Calculations on rhombohedral Y<sub>2</sub>ClF (space group R3m, No. 160) with PET-MAD-S 1.6 (machine-learned potential) yield a second-order elastic constant C<sub>44</sub> of 23.14 GPa, an isotropic Poisson ratio (VRH) of 0.288, a v<sub>L</sub> (polycrystal) of 4.663 km s⁻¹, an isotropic aggregate V<sub>S</sub> of 2.546 km s⁻¹ and a Debye temperature (elastic) of 294.0 K.
Calculations on S substituting for As in InAlAsSb (space group R3m) (1 in 7) with optB88-vdW (remark: doubtful) yield a DOS within ~0.4 eV of E<sub>F</sub> of 0.139 states/eV per atom.